Relaxed structures from a DFT study of these cases:
- an As vacancy with added 2 H near the interface of Al2O3 on Ga-terminated GaAs(001)
- an As vacancy near the interface of Al2O3 on Ga-terminated GaAs(001)

They can include metastable forms and reference structures, such as a clean host or a free molecule. Learned potentials proposed many of the starting structures, and made any amorphous part.

A periodic cell (Al56As47Ga56H4O95, charge +1), relaxed in r2SCAN:
258
Lattice="11.3358 0 0 0 11.3358 0 -0.0466 0.1965 31.2178" pbc="T T T"
Ga 8.652 8.694 0.162
Ga 2.569 8.817 0.239
Ga 8.154 2.739 0.264
O 1.726 4.092 0.262
Ga 5.78 5.498 0.325
Ga 0.119 11.249 0.308
Ga 5.262 0.468 0.497
Ga 2.852 2.901 0.989
As 9.804 4.288 1.379
As 1.249 7.149 1.472
As 7.049 7.261 1.479
As 4.091 10.053 1.705
As 9.881 10.056 1.735
As 1.321 1.328 1.907
As 6.956 1.457 1.878
As 4.358 4.44 1.957
Ga 8.443 5.734 2.901
Ga 11.205 2.96 2.976
Ga 2.678 5.838 3.027
Ga 11.28 8.529 3.04
Ga 5.593 8.595 2.99
Ga 8.436 0.037 3.189
Ga 5.688 2.96 3.324
Ga 2.766 11.341 3.286
As 1.311 4.341 4.435
As 9.831 7.117 4.43
As 9.832 1.557 4.496
As 4.146 7.221 4.453
As 6.98 9.947 4.514
As 4.185 1.501 4.6
As 7.121 4.429 4.558
As 1.304 9.918 4.572
Ga 11.24 0.092 5.892
Ga 2.716 2.939 5.914
Ga 11.249 5.74 5.877
Ga 5.57 5.792 5.873
Ga 8.421 8.525 5.884
Ga 5.603 0.06 5.956
Ga 8.458 2.945 5.954
Ga 2.763 8.568 5.956
As 1.317 1.495 7.334
As 7.021 1.506 7.331
As 4.166 4.356 7.3
As 1.326 7.145 7.331
As 6.984 7.164 7.338
As 9.828 9.985 7.29
As 9.866 4.345 7.358
As 4.165 9.998 7.363
Ga 8.439 0.072 8.711
Ga 5.564 2.909 8.71
Ga 8.409 5.743 8.736
Ga 2.757 5.752 8.731
Ga 11.248 8.589 8.724
Ga 2.739 0.082 8.753
Ga 11.251 2.91 8.758
Ga 5.576 8.579 8.76
As 1.345 4.332 10.135
As 6.984 4.311 10.138
As 9.822 7.177 10.144
As 7.019 10.016 10.129
As 4.159 1.502 10.156
As 9.834 1.468 10.172
As 4.14 7.176 10.176
As 1.327 9.986 10.181
Ga 8.389 2.885 11.548
Ga 5.571 5.737 11.536
Ga 11.266 5.759 11.518
Ga 8.374 8.571 11.542
Ga 5.577 11.382 11.531
Ga 11.282 0.093 11.599
Ga 2.718 2.908 11.551
Ga 2.735 8.584 11.636
As 4.114 4.342 12.928
As 9.879 4.29 12.898
As 6.943 7.183 12.934
As 1.352 1.517 13.04
As 6.897 1.511 13.017
As 1.286 7.123 13.034
As 9.845 9.94 13.006
As 4.214 10.005 12.993
Ga 8.648 0.328 14.158
Ga 8.441 5.742 14.169
Ga 2.895 0.163 14.403
Ga 5.426 2.97 14.422
Ga 11.269 2.981 14.433
Ga 2.755 5.706 14.425
Ga 5.545 8.544 14.461
Ga 0.005 8.647 14.486
H 6.586 9.346 15.293
As 6.961 4.47 15.551
As 9.867 6.99 15.76
As 3.989 7.215 15.835
As 1.594 9.991 15.776
As 9.835 1.525 15.871
As 1.381 4.28 15.943
As 4.12 1.614 16.001
H 6.899 10.787 16.716
Ga 8.174 2.987 16.934
Ga 0.209 0.162 16.986
Ga 5.548 5.826 17.006
Ga 5.87 0.462 17.276
Ga 0.242 5.952 17.315
Ga 2.392 2.697 17.622
Ga 8.403 7.394 17.557
Ga 2.684 8.581 17.66
O 6.933 1.939 17.938
O 6.661 7.147 17.944
O 0.946 7.662 17.885
H 5.014 4.765 18.022
O 1.26 1.228 18.19
O 8.727 3.831 18.448
O 11.162 10.361 18.427
O 4.342 8.416 18.621
O 4.778 11.273 18.699
O 11.289 5.103 18.925
Al 11.182 8.662 18.857
O 2.84 3.877 19.005
O 9.543 7.824 18.965
O 2.321 9.978 19.201
Al 7.514 2.467 19.554
Al 5.814 7.647 19.562
Al 1.117 11.287 19.565
Al 10.044 3.917 19.682
Al 4.032 9.774 19.775
Al 5.206 0.803 20.131
O 6.385 3.81 20.122
Al 4.388 4.049 20.109
Al 1.398 4.767 20.144
O 4.926 6.075 20.221
O 6.923 0.781 20.32
O 9.138 2.338 20.273
O 1.894 6.62 20.296
O 0.348 3.187 20.352
O 7.354 6.925 20.39
O 6.099 9.331 20.416
O 0.031 8.625 20.632
O 4.358 2.246 20.721
Al 8.901 7.665 20.672
O 10.898 11.306 20.749
Al 7.24 5.221 20.837
O 9.06 4.947 20.88
O 1.865 0.888 20.998
Al 3.48 6.713 21.053
O 3.87 8.459 21.142
O 8.764 9.371 21.095
Al 7.35 10.509 21.195
O 4.283 11.021 21.194
Al 9.742 1.157 21.334
O 3.083 4.668 21.281
Al 0.602 7.088 21.446
Al 10.422 9.834 21.601
Al 0.908 2.216 21.667
O 0.322 5.306 21.664
Al 3.385 1.198 21.848
O 9.908 7.145 22.101
O 8.584 0.254 22.21
Al 5.026 9.301 22.256
Al 10.013 5.26 22.425
O 6.781 5.235 22.549
O 10.772 1.862 22.608
O 2.184 2.736 22.815
O 6.484 10.346 22.83
O 3.557 6.574 22.919
Al 2.991 4.485 23.042
O 6.051 7.887 23.028
O 1.066 7.685 23.054
O 6.686 2.121 23.261
O 9.034 3.856 23.318
Al 5.398 6.203 23.339
O 10.773 9.714 23.327
O 4.001 0.85 23.473
Al 7.241 3.805 23.522
O 4.643 4.387 23.618
O 3.734 9.412 23.608
Al 7.673 0.346 23.751
Al 2.66 7.927 23.829
Al 10.664 7.615 23.86
Al 9.854 2.455 24.007
O 10.658 5.818 24.051
Al 7.151 8.856 24.099
O 1.503 0.692 24.285
Al 5.354 1.621 24.283
Al 0.393 10.673 24.49
Al 3.092 10.898 24.476
Al 1.553 2.572 24.625
O 2.041 4.439 24.565
O 8.264 10.186 24.554
O 8.784 7.806 24.695
O 8.772 1.391 24.837
O 11.17 3.079 24.965
O 1.777 9.69 25.034
O 5.302 6.296 25.088
O 6.436 0.495 25.209
O 6.824 4.221 25.165
Al 5.015 4.46 25.416
Al 10.875 4.794 25.424
O 4.69 2.652 25.52
O 2.333 7.183 25.494
Al 9.486 9.389 25.52
O 11.028 8.182 25.587
O 6.122 8.959 25.627
O 10.613 10.785 25.836
Al 2.25 5.458 26.032
O 3.998 11.399 25.953
O 9.393 5.128 26.342
Al 1.341 8.465 26.256
Al 7.801 1.151 26.423
O 2.04 2.308 26.384
Al 5.858 7.34 26.357
Al 5.657 10.526 26.385
Al 8.961 7.098 26.515
Al 3.717 1.738 26.616
Al 7.608 4.569 26.725
O 3.761 4.861 26.653
O 0.634 5.225 26.753
O 7.34 6.505 26.831
O 7.931 2.782 27.04
O 8.87 8.912 27.104
O 4.613 7.232 27.593
Al 10.547 11.095 27.565
O 6.69 11.493 27.615
O 9.083 0.69 27.808
Al 0.869 2.304 27.783
O 6.051 4.522 27.801
O 2.095 9.016 27.774
O 4.836 9.835 27.859
O 0.711 0.558 28.027
O 10.678 3.162 27.996
O 9.952 6.918 28.002
Al 10.399 5.173 28.112
O 4.357 1.68 28.232
Al 4.509 5.536 28.269
Al 9.018 2.649 28.434
Al 3.753 8.534 28.407
O 11.011 9.699 28.512
O 8.628 4.512 28.755
Al 9.658 8.55 28.772
Al 4.827 11.31 28.785
Al 1.427 10.354 28.926
O 1.864 2.841 29.132
O 3.032 5.385 29.123
Al 7.691 11.454 29.225
Al 6.95 4.856 29.295
O 3.025 11.291 29.305
Al 3.138 1.72 29.545
O 0.098 5.345 29.591
O 5.683 6.034 29.733
O 8.424 9.841 29.714
Al 1.713 4.579 29.803
O 8.283 1.845 29.882
O 3.527 8.475 30.087
O 6.01 11.446 30.093
H 10.764 0.948 30.388
O 9.778 7.723 30.475
O 1.169 10.137 30.708
O 6.891 4.217 30.928
O 3.939 1.972 31.069
Ga 10.851 6.259 31.142

A periodic cell (Al56As47Ga56H4O95, charge +1), relaxed in r2SCAN:
258
Lattice="11.3358 0 0 0 11.3358 0 -0.0466 0.1965 31.2178" pbc="T T T"
Ga 8.654 8.706 0.162
Ga 2.569 8.832 0.236
Ga 8.157 2.745 0.264
O 1.728 4.101 0.256
Ga 5.784 5.514 0.33
Ga 0.121 11.268 0.311
Ga 5.261 0.479 0.483
Ga 2.857 2.912 0.978
As 9.801 4.305 1.389
As 1.247 7.168 1.476
As 7.045 7.284 1.491
As 4.087 10.074 1.708
As 9.877 10.078 1.737
As 1.321 1.351 1.913
As 6.947 1.473 1.879
As 4.352 4.458 1.958
Ga 8.441 5.758 2.912
Ga 11.206 2.985 2.988
Ga 2.675 5.859 3.034
Ga 5.588 8.625 3.004
Ga 11.276 8.553 3.044
Ga 8.432 0.061 3.195
Ga 2.764 0.03 3.294
Ga 5.685 2.984 3.327
As 9.825 7.15 4.445
As 9.823 1.588 4.508
As 1.303 4.375 4.454
As 4.135 7.249 4.466
As 6.971 9.987 4.534
As 4.177 1.533 4.612
As 7.111 4.457 4.568
As 1.295 9.947 4.581
Ga 11.231 0.123 5.903
Ga 2.712 2.975 5.931
Ga 5.564 5.825 5.887
Ga 11.241 5.777 5.9
Ga 8.411 8.561 5.898
Ga 5.596 0.108 5.982
Ga 8.451 2.983 5.97
Ga 2.749 8.6 5.972
As 1.307 1.531 7.346
As 4.155 4.401 7.324
As 9.81 10.03 7.31
As 7.002 1.574 7.368
As 9.848 4.389 7.385
As 1.308 7.19 7.364
As 6.974 7.2 7.354
As 4.158 10.03 7.378
Ga 8.419 0.125 8.728
Ga 2.733 0.118 8.761
Ga 11.243 2.949 8.77
Ga 5.557 2.992 8.768
Ga 2.752 5.801 8.76
Ga 8.392 5.79 8.771
Ga 5.567 8.614 8.782
Ga 11.213 8.631 8.756
As 1.332 4.378 10.147
As 7.011 10.051 10.148
As 4.154 1.537 10.171
As 9.807 1.528 10.186
As 6.949 4.43 10.23
As 4.138 7.225 10.221
As 9.78 7.227 10.198
As 1.312 10.03 10.191
Ga 5.574 0.079 11.545
Ga 2.725 2.963 11.547
Ga 11.25 5.798 11.536
Ga 11.258 0.139 11.589
Ga 8.376 2.965 11.568
Ga 8.341 8.639 11.62
Ga 5.568 5.892 11.699
Ga 2.699 8.612 11.652
As 9.821 4.391 12.932
As 6.913 1.532 13.018
As 1.287 1.613 13
As 4.125 4.353 12.972
As 9.886 9.963 13.026
As 4.135 10.096 13.003
As 1.279 7.141 13.051
As 6.882 7.433 13.185
Ga 8.694 0.367 14.125
Ga 8.442 5.891 14.243
Ga 2.766 0.253 14.363
Ga 5.449 2.947 14.444
Ga 11.227 3.045 14.42
Ga 2.695 5.664 14.43
Ga 11.292 8.577 14.553
Ga 5.25 8.785 14.77
As 6.985 4.487 15.536
As 1.612 9.964 15.76
As 9.883 1.51 15.856
As 3.921 7.082 15.93
As 9.784 7.085 15.883
As 4.094 1.584 16.013
As 1.312 4.287 15.97
Ga 5.15 10.681 16.701
Ga 8.319 3.067 16.863
Ga 0.237 0.118 16.999
Ga 5.642 5.807 17.07
Ga 0.114 5.947 17.349
H 6.126 2.009 17.45
Ga 8.268 8.068 17.538
H 7.9 9.588 17.468
Ga 2.341 2.688 17.626
Ga 2.634 8.433 17.685
O 7.015 1.961 17.838
O 0.906 7.627 17.909
H 5.07 4.686 18.03
O 6.683 7.127 17.957
O 1.272 1.189 18.208
O 11.154 10.347 18.441
O 8.778 3.716 18.476
O 4.788 10.96 18.499
O 4.301 8.28 18.633
O 11.293 5.038 18.945
Al 11.156 8.645 18.877
O 2.821 3.878 18.976
O 9.556 7.813 18.966
O 2.292 9.905 19.213
Al 7.563 2.438 19.542
Al 5.852 7.558 19.555
Al 1.114 11.239 19.585
Al 10.081 3.856 19.722
Al 5.249 0.65 19.831
Al 3.983 9.628 19.771
Al 4.412 4.012 20.038
O 6.428 3.761 20.105
Al 1.415 4.712 20.145
O 6.946 0.697 20.171
O 4.941 6.005 20.205
O 9.156 2.286 20.311
O 1.908 6.56 20.295
O 4.4 2.124 20.449
O 0.374 3.124 20.381
O 7.368 6.863 20.419
O 6.118 9.231 20.417
Al 8.913 7.622 20.642
O 0.071 8.598 20.643
Al 7.275 5.164 20.847
O 10.924 11.26 20.783
O 9.087 4.885 20.897
O 1.901 0.846 21.009
Al 3.495 6.633 21.045
O 4.342 10.96 21.02
O 8.777 9.328 21.105
O 3.87 8.385 21.15
Al 7.356 10.462 21.161
O 3.126 4.591 21.265
Al 9.762 1.105 21.362
Al 0.614 7.045 21.443
Al 10.437 9.774 21.609
Al 3.514 1.089 21.668
Al 0.94 2.162 21.711
O 0.349 5.26 21.678
O 9.934 7.108 22.082
O 8.546 0.234 22.182
Al 5.073 9.204 22.23
Al 10.035 5.227 22.434
O 10.783 1.803 22.64
O 6.788 5.179 22.55
O 6.482 10.296 22.801
O 2.137 2.78 22.855
O 3.552 6.523 22.91
Al 2.974 4.468 23.043
O 6.067 7.826 23.032
O 1.075 7.654 23.05
O 6.683 2.094 23.242
O 4.019 0.82 23.347
O 9.047 3.828 23.336
Al 5.402 6.143 23.336
O 10.771 9.685 23.339
Al 7.255 3.766 23.531
O 4.637 4.358 23.61
O 3.749 9.386 23.559
Al 7.663 0.323 23.735
Al 2.671 7.903 23.813
Al 10.678 7.594 23.856
Al 9.865 2.429 24.024
O 10.664 5.799 24.057
Al 7.164 8.823 24.089
Al 5.331 1.59 24.24
O 1.521 0.681 24.274
Al 3.096 10.886 24.399
O 8.263 10.167 24.539
Al 0.406 10.665 24.481
Al 1.555 2.579 24.627
O 2.045 4.451 24.592
O 8.792 7.789 24.687
O 8.763 1.369 24.832
O 11.171 3.066 24.987
O 1.792 9.668 24.993
O 5.292 6.264 25.084
O 6.426 0.477 25.184
O 6.812 4.187 25.169
Al 4.999 4.428 25.405
Al 10.884 4.783 25.435
O 4.658 2.62 25.476
O 2.353 7.177 25.494
Al 9.497 9.378 25.501
O 11.038 8.168 25.584
O 6.12 8.938 25.609
O 10.625 10.775 25.829
O 3.998 11.387 25.88
Al 2.258 5.457 26.052
Al 1.354 8.463 26.235
O 9.394 5.12 26.346
Al 5.849 7.321 26.341
Al 7.792 1.142 26.413
O 2.032 2.291 26.384
Al 5.649 10.511 26.353
Al 8.96 7.09 26.511
Al 3.702 1.706 26.585
Al 7.603 4.559 26.723
O 3.769 4.838 26.666
O 0.636 5.225 26.77
O 7.336 6.494 26.815
O 7.932 2.772 27.039
O 8.877 8.909 27.091
O 4.613 7.226 27.589
Al 10.543 11.086 27.559
O 6.681 11.482 27.597
O 9.075 0.677 27.806
Al 0.866 2.3 27.782
O 6.059 4.515 27.816
O 2.088 9.02 27.761
O 4.816 9.837 27.827
O 0.703 0.555 28.031
O 10.676 3.157 28.002
O 9.937 6.913 28.008
Al 10.396 5.171 28.117
O 4.353 1.663 28.199
Al 4.516 5.53 28.271
Al 9.016 2.646 28.435
Al 3.745 8.531 28.393
O 11.007 9.698 28.519
O 8.632 4.506 28.763
Al 9.653 8.548 28.767
Al 4.829 11.303 28.766
Al 1.424 10.355 28.923
O 1.867 2.845 29.125
O 3.033 5.396 29.123
Al 7.691 11.451 29.211
Al 6.957 4.862 29.303
O 3.026 11.292 29.298
Al 3.145 1.723 29.525
O 0.096 5.351 29.596
O 5.69 6.042 29.736
O 8.417 9.838 29.709
Al 1.713 4.584 29.797
O 8.279 1.844 29.883
O 3.52 8.493 30.075
O 6.006 11.447 30.08
H 10.767 0.972 30.394
O 9.777 7.73 30.479
O 1.168 10.153 30.71
O 6.899 4.232 30.94
O 3.942 1.984 31.051
Ga 10.851 6.267 31.145

A periodic cell (Al56As47Ga56H4O95, net moment 1 μB), relaxed in r2SCAN:
258
Lattice="11.3358 0 0 0 11.3358 0 -0.0466 0.1965 31.2178" pbc="T T T"
Ga 8.661 8.697 0.164
Ga 2.572 8.82 0.24
Ga 8.159 2.745 0.266
O 1.73 4.091 0.257
Ga 5.787 5.504 0.326
Ga 0.127 11.254 0.31
Ga 5.266 0.473 0.499
Ga 2.859 2.907 0.991
As 9.81 4.292 1.379
As 1.256 7.153 1.471
As 7.058 7.265 1.479
As 4.098 10.057 1.704
As 9.891 10.06 1.734
As 1.33 1.332 1.908
As 6.962 1.462 1.877
As 4.365 4.445 1.956
Ga 8.454 5.74 2.91
Ga 11.214 2.965 2.983
Ga 2.689 5.846 3.032
Ga 11.292 8.535 3.046
Ga 5.605 8.605 2.994
Ga 8.446 0.042 3.19
Ga 5.697 2.969 3.329
Ga 2.777 11.347 3.292
As 1.322 4.348 4.434
As 9.844 7.125 4.433
As 9.841 1.561 4.495
As 4.16 7.23 4.45
As 6.995 9.956 4.515
As 4.197 1.508 4.603
As 7.131 4.436 4.562
As 1.317 9.923 4.576
Ga 11.25 0.099 5.9
Ga 2.729 2.949 5.922
Ga 11.265 5.748 5.886
Ga 5.585 5.807 5.882
Ga 8.437 8.535 5.893
Ga 5.621 0.073 5.966
Ga 8.47 2.949 5.962
Ga 2.784 8.577 5.964
As 1.328 1.504 7.332
As 7.035 1.518 7.343
As 4.18 4.371 7.301
As 1.349 7.151 7.332
As 7 7.177 7.342
As 9.842 9.994 7.298
As 9.88 4.349 7.357
As 4.189 10.006 7.365
Ga 8.451 0.078 8.732
Ga 5.582 2.938 8.726
Ga 8.422 5.745 8.741
Ga 2.777 5.764 8.749
Ga 11.277 8.598 8.732
Ga 2.756 0.09 8.752
Ga 11.262 2.915 8.767
Ga 5.606 8.6 8.779
As 4.165 1.525 10.142
As 1.36 4.338 10.14
As 9.85 7.17 10.129
As 9.849 1.481 10.175
As 7.004 4.333 10.159
As 4.169 7.192 10.184
As 1.355 10.001 10.18
As 7.04 10.027 10.158
Ga 5.6 0.115 11.538
Ga 11.28 5.759 11.533
Ga 11.294 0.098 11.602
Ga 2.735 2.922 11.566
Ga 8.391 2.876 11.574
Ga 5.6 5.774 11.573
Ga 2.767 8.6 11.647
Ga 8.46 8.588 11.55
As 9.888 4.287 12.906
As 4.138 4.356 12.942
As 1.359 1.525 13.038
As 6.955 1.501 13.025
As 1.315 7.128 13.031
As 7.003 7.232 12.961
As 9.876 9.991 12.981
As 4.244 10.05 12.99
Ga 8.45 5.73 14.189
Ga 2.889 0.167 14.408
Ga 5.467 2.943 14.39
Ga 2.77 5.715 14.441
Ga 0.011 8.675 14.432
Ga 8.268 11.221 14.363
Ga 11.203 2.903 14.451
Ga 5.695 8.718 14.504
H 7.154 10.021 14.815
As 6.978 4.445 15.573
As 9.879 7.013 15.747
As 9.736 1.378 15.77
As 4.05 7.258 15.806
As 1.578 10.002 15.78
As 1.353 4.261 15.925
As 4.132 1.613 15.993
Ga 8.191 2.885 16.901
H 6.721 10.555 16.914
Ga 0.149 0.17 16.974
Ga 5.563 5.832 16.995
Ga 5.804 0.396 17.312
Ga 0.232 5.943 17.302
Ga 8.409 7.429 17.537
Ga 2.373 2.686 17.6
Ga 2.703 8.534 17.595
O 6.917 1.867 17.927
O 6.668 7.17 17.942
O 0.958 7.644 17.883
H 4.995 4.807 18.035
O 1.23 1.229 18.182
O 8.701 3.744 18.442
O 11.128 10.361 18.425
O 4.321 8.422 18.644
O 4.685 11.28 18.746
Al 11.207 8.664 18.849
O 11.265 5.087 18.916
O 2.825 3.85 19.011
O 9.556 7.825 18.955
O 2.257 9.963 19.225
Al 7.508 2.457 19.52
Al 1.089 11.293 19.548
Al 5.814 7.661 19.556
Al 10.018 3.896 19.672
Al 3.95 9.771 19.786
O 6.362 3.798 20.103
Al 4.372 4.012 20.105
Al 1.38 4.752 20.126
Al 5.189 0.78 20.163
O 4.944 6.094 20.241
O 6.907 0.754 20.326
O 9.106 2.335 20.31
O 1.887 6.599 20.292
O 0.323 3.177 20.352
O 7.357 6.928 20.382
O 6.083 9.318 20.453
O 0.023 8.611 20.633
Al 8.907 7.659 20.654
O 4.351 2.229 20.753
Al 7.208 5.224 20.816
O 10.883 11.303 20.754
O 9.039 4.944 20.864
O 1.849 0.888 20.998
Al 3.475 6.707 21.044
O 8.759 9.362 21.096
O 3.819 8.461 21.162
Al 7.343 10.496 21.201
O 4.26 11.001 21.234
Al 9.726 1.147 21.344
O 3.089 4.66 21.276
Al 0.599 7.077 21.44
Al 10.418 9.823 21.594
Al 0.891 2.211 21.664
O 0.313 5.296 21.66
Al 3.36 1.189 21.863
O 9.899 7.136 22.097
O 8.574 0.24 22.222
Al 5.008 9.307 22.24
Al 9.998 5.256 22.409
O 6.767 5.228 22.537
O 10.763 1.85 22.617
O 2.168 2.735 22.814
O 6.477 10.339 22.846
O 3.548 6.557 22.918
Al 2.986 4.484 23.036
O 6.034 7.886 23.029
O 1.06 7.677 23.051
O 6.679 2.116 23.262
O 9.025 3.854 23.313
Al 5.391 6.2 23.328
O 10.763 9.706 23.326
O 3.985 0.855 23.491
Al 7.233 3.803 23.51
O 4.636 4.373 23.62
O 3.727 9.407 23.622
Al 7.662 0.344 23.754
Al 2.659 7.918 23.815
Al 10.655 7.609 23.851
Al 9.844 2.455 24.007
O 10.647 5.812 24.044
Al 7.13 8.867 24.089
O 1.492 0.691 24.286
Al 5.345 1.626 24.283
Al 0.382 10.672 24.485
Al 3.083 10.893 24.485
Al 1.545 2.57 24.619
O 2.035 4.437 24.562
O 8.25 10.187 24.566
O 8.778 7.805 24.692
O 8.763 1.391 24.84
O 11.162 3.077 24.966
O 1.762 9.696 25.041
O 5.299 6.29 25.082
O 6.425 0.497 25.213
O 6.822 4.218 25.158
Al 5.012 4.458 25.411
Al 10.872 4.794 25.417
O 4.692 2.651 25.53
O 2.33 7.182 25.488
Al 9.478 9.384 25.514
O 11.021 8.173 25.585
O 6.112 8.959 25.627
O 10.603 10.781 25.832
Al 2.247 5.458 26.025
O 3.988 11.394 25.964
Al 1.335 8.462 26.25
O 9.391 5.126 26.34
Al 5.854 7.337 26.348
Al 7.795 1.15 26.422
O 2.036 2.308 26.381
Al 5.65 10.525 26.385
Al 8.96 7.097 26.509
Al 3.712 1.736 26.617
Al 7.605 4.568 26.718
O 3.758 4.862 26.65
O 0.63 5.226 26.748
O 7.338 6.503 26.824
O 7.926 2.781 27.041
O 8.867 8.909 27.104
O 4.612 7.232 27.589
Al 10.542 11.092 27.56
O 6.686 11.493 27.617
O 9.08 0.689 27.807
Al 0.867 2.301 27.779
O 6.05 4.523 27.798
O 2.093 9.012 27.77
O 4.837 9.834 27.863
O 0.707 0.555 28.021
O 10.676 3.16 27.994
O 9.948 6.916 27.999
Al 10.399 5.173 28.109
O 4.356 1.682 28.233
Al 4.509 5.536 28.265
Al 9.016 2.649 28.433
Al 3.751 8.533 28.404
O 11.01 9.697 28.509
O 8.628 4.512 28.753
Al 9.655 8.548 28.769
Al 4.828 11.312 28.785
Al 1.426 10.352 28.922
O 1.862 2.84 29.127
O 3.033 5.384 29.12
Al 7.692 11.455 29.225
Al 6.95 4.857 29.292
O 3.022 11.292 29.299
Al 3.137 1.721 29.545
O 0.099 5.346 29.587
O 5.684 6.035 29.729
O 8.425 9.842 29.713
Al 1.713 4.578 29.799
O 8.284 1.846 29.881
O 3.525 8.475 30.083
O 6.011 11.449 30.093
H 10.775 0.953 30.386
O 9.782 7.724 30.471
O 1.171 10.138 30.704
O 6.895 4.22 30.925
O 3.942 1.975 31.065
Ga 10.856 6.26 31.143
